1. As2Cu6Sr (space group P4/mmm, #123): mBEEF density of electronic states g(E) within roughly 0.2 eV on either side of the Fermi level 0.278 states/eV per atom